Within rSCAN, In$_2$ScSbSe$_3$Te$_3$ (Imm2) (remark: doubtful: it includes the strain energy of another functional's geometry) is found to have an energy of mixing from In2Sb2Se3Te3 and In2Sc2Se3Te3 in the Imm2 structure of 19.37 meV/atom.